Computed values

At the r2SCAN-L level, ScBaB$_2$O$_6$ in R$\bar{3}$, No. 148 (ε_[1$\bar{1}$00] = -2%, uniaxial) shows a calculated energy gap of 0.00 eV. According to HSE06+D3, Bi$_3$SbSe$_2$Te$_4$ in Pm, No. 6 ((010) plane strained biaxially by -2%) has a calculated energy gap of 0.40 eV. At the BLYP level, Co$_7$Ru in Pmmm, No. 47 shows a calculated energy gap of 0.00 eV. At the HSE06 hybrid DFT level, AlGa$_2$AsSe$_3$ in Cm, No. 8 shows a calculated energy gap of 1.26 eV.